Task: estimate the RPBE on r2SCAN+rVV10 geometries result for a wurtzite-phase Al<sub>0.67</sub>Sc<sub>0.33</sub>N (0001) layer between two grounded Ta-terminated TaN (111) contacts (8 cation planes thick, ordered alloy with zigzag chains of the rarer cation, rock-salt TaN strained to fit the film, abrupt single-domain model, polarized from bottom to top, with one N vacancy in the outermost layer at the top interface, one per 55 Å², neutral cell) (remark: not checked against measurements; the electrode is strained by up to 5.4%; an electrode reconstructed).
Answer: vacancy formation energy (relative to N2 at 0 K, uncorrected) 2.70 eV

Task: estimate the PBEsol with a finer k-mesh on r2SCAN+rVV10 geometries result for the Mo/o-Hf<sub>0.5</sub>Zr<sub>0.5</sub>O<sub>2</sub>/Mo stack in short circuit ((001)-oriented Pca2_1 film, (110)-oriented metal) (8 cation planes thick, ordered alloy, bcc Mo strained to fit the film, abrupt single-domain model, polarization counted from cubic fluorite, polarized from bottom to top, with one O vacancy between cation planes 7 and 8 from the bottom, on a site that is threefold in the bulk, one per 79 Å², neutral cell) (remark: not checked against measurements).
Answer: vacancy formation energy (relative to O2 at 0 K, uncorrected) 5.63 eV